Formula & Symmetry & Theory & Result \\
\hline
EuPb2S3 & #164 & r²SCAN+rVV10 & average QTAIM charge of Pb 1.05 e; average QTAIM charge of Eu 1.50 e; average QTAIM charge of S -1.20 e \\
WTaCsO6 & #74 & r²SCAN & average QTAIM charge of Cs 0.92 e; average QTAIM charge of Ta 3.07 e; average QTAIM charge of W 3.20 e; average QTAIM charge of O -1.20 e \\
V3W6Cr2 & C2/m & r²SCAN & average QTAIM charge of V 0.73 e; average QTAIM charge of W -0.40 e; average QTAIM charge of Cr 0.12 e \\
Hf2O & Pnnm & r²SCAN & average QTAIM charge of Hf 0.75 e; average QTAIM charge of O -1.50 e \\
PtCo4Zr & #216 & r²SCAN & average QTAIM charge of Zr 1.67 e; average QTAIM charge of Co -0.14 e; average QTAIM charge of Pt -1.10 e \\
VCrAl & P3m1 & r²SCAN & average QTAIM charge of V 0.27 e; average QTAIM charge of Cr -0.40 e; average QTAIM charge of Al 0.13 e \\
CrCuFrTe3 & #11 & r²SCAN+rVV10 & average QTAIM charge of Fr 0.77 e; average QTAIM charge of Cu 0.21 e; average QTAIM charge of Cr 1.01 e; average QTAIM charge of Te -0.66 e \\
C7H17EuO11 & #2 & r²SCAN+rVV10 & average QTAIM charge of Eu 2.25 e; average QTAIM charge of H 0.39 e; average QTAIM charge of C 0.74 e; average QTAIM charge of O -1.27 e \\
Ga5Zn2Sc5 & #71 & r²SCAN & average QTAIM charge of Sc 1.45 e; average QTAIM charge of Zn -0.57 e; average QTAIM charge of Ga -1.22 e \\
Sn2GaMg & #65 & r²SCAN & average QTAIM charge of Mg 1.51 e; average QTAIM charge of Ga -0.13 e; average QTAIM charge of Sn -0.69 e \\
Ag4Te2S & #12 & r²SCAN & average QTAIM charge of Ag 0.27 e; average QTAIM charge of Te -0.14 e; average QTAIM charge of S -0.79 e \\
Na3Ca4P3O15Te & #173 & r²SCAN & average QTAIM charge of Na 0.89 e; average QTAIM charge of Ca 1.65 e; average QTAIM charge of P 3.87 e; average QTAIM charge of Te 2.32 e; average QTAIM charge of O -1.55 e \\
Al6NaRb2F21 & #5 & r²SCAN & average QTAIM charge of Rb 0.94 e; average QTAIM charge of Na 0.91 e; average QTAIM charge of Al 2.65 e; average QTAIM charge of F -0.89 e \\
CrSc2Tl3Se6 & #12 & r²SCAN+rVV10 & average QTAIM charge of Tl 0.57 e; average QTAIM charge of Sc 1.80 e; average QTAIM charge of Cr 1.29 e; average QTAIM charge of Se -1.10 e \\
LaNaSiS4 & #4 & r²SCAN & average QTAIM charge of Na 0.89 e; average QTAIM charge of La 1.96 e; average QTAIM charge of Si 2.70 e; average QTAIM charge of S -1.39 e \\
AlZnLaGe2 & #156 & r²SCAN & average QTAIM charge of La 1.52 e; average QTAIM charge of Zn 0.22 e; average QTAIM charge of Al 1.70 e; average QTAIM charge of Ge -1.72 e \\
Ba2P3 & P21/c & r²SCAN+rVV10 & average QTAIM charge of Ba 1.32 e; average QTAIM charge of P -0.88 e \\
Al5Pt2La & #71 & r²SCAN & average QTAIM charge of La 1.56 e; average QTAIM charge of Pt -4.29 e; average QTAIM charge of Al 1.40 e \\
AmCrSr2O6 & #14 & r²SCAN+U & average QTAIM charge of Sr 1.62 e; average QTAIM charge of Cr 1.92 e; average QTAIM charge of Am 2.35 e; average QTAIM charge of O -1.25 e \\
CaAgSb & Pnma & r²SCAN & average QTAIM charge of Ca 1.41 e; average QTAIM charge of Ag -0.25 e; average QTAIM charge of Sb -1.16 e \\
MnSbO2At & P21/m & r²SCAN+rVV10 & average QTAIM charge of Mn 1.37 e; average QTAIM charge of Sb 1.84 e; average QTAIM charge of O -1.34 e; average QTAIM charge of At -0.53 e \\
ScBa2AsO6 & #225 & r²SCAN & average QTAIM charge of Ba 1.57 e; average QTAIM charge of Sc 2.09 e; average QTAIM charge of As 2.80 e; average QTAIM charge of O -1.34 e \\
IrSc3Y3Si2 & #189 & r²SCAN & average QTAIM charge of Y 1.53 e; average QTAIM charge of Sc 1.37 e; average QTAIM charge of Ir -3.80 e; average QTAIM charge of Si -2.46 e \\
Pd4RhCa5 & #123 & r²SCAN & average QTAIM charge of Ca 1.32 e; average QTAIM charge of Rh -1.38 e; average QTAIM charge of Pd -1.30 e \\
SmAuBi2 & P4/nmm & r²SCAN+rVV10 & average QTAIM charge of Sm 1.53 e; average QTAIM charge of Au -0.75 e; average QTAIM charge of Bi -0.39 e \\
C12H6N2S3 & #2 & r²SCAN+rVV10 & average QTAIM charge of C 0.10 e; average QTAIM charge of H 0.10 e; average QTAIM charge of N -1.27 e; average QTAIM charge of S 0.24 e \\
MoTl2NaF6 & #225 & r²SCAN+U & average QTAIM charge of Na 0.91 e; average QTAIM charge of Tl 0.89 e; average QTAIM charge of Mo 2.14 e; average QTAIM charge of F -0.80 e \\
WTaMnO6 & #102 & r²SCAN+U & average QTAIM charge of Mn 1.61 e; average QTAIM charge of Ta 3.04 e; average QTAIM charge of W 2.90 e; average QTAIM charge of O -1.26 e \\
IrNi7Fe4 & #2 & r²SCAN & average QTAIM charge of Fe 0.41 e; average QTAIM charge of Ni -0.12 e; average QTAIM charge of Ir -0.82 e \\
yavapaiite-type BaGeP2O8 & #12 & r²SCAN & average QTAIM charge of Ba 1.72 e; average QTAIM charge of Ge 2.70 e; average QTAIM charge of P 3.89 e; average QTAIM charge of O -1.53 e \\
Sr2CuZnO2Se2 & P3m1 & r²SCAN & average QTAIM charge of Sr 1.56 e; average QTAIM charge of Cu 0.64 e; average QTAIM charge of Zn 0.93 e; average QTAIM charge of O -1.38 e; average QTAIM charge of Se -0.97 e \\
C4H12Cl3CuN2 & #15 & r²SCAN+rVV10 & average QTAIM charge of N -1.11 e; average QTAIM charge of H 0.23 e; average QTAIM charge of Cu 0.57 e; average QTAIM charge of C 0.27 e; average QTAIM charge of Cl -0.72 e \\